Computed values

r2SCAN+rVV10 run on bare Cu(111), reaction Hf(OtBu)4 → Hf(OtBu)3* + OtBu* (Hf(OtBu)4 = tetrakis(tert-butoxo)hafnium) at a full inhibitor layer of acetylacetone (enol) (bound by Hacac → C5H7O2* + ½ H2; 2.7 per nm²), 1.48 nm² cell (remark: an unconfirmed saddle; the inhibitors move aside, over an unknown barrier) finished: Bader charge of the reacting Cu atom at the transition state = 0.40 e, Bader charge of the reacting Hf atom at the transition state = 2.67 e, Bader charge of the reacting O atom at the transition state = -1.15 e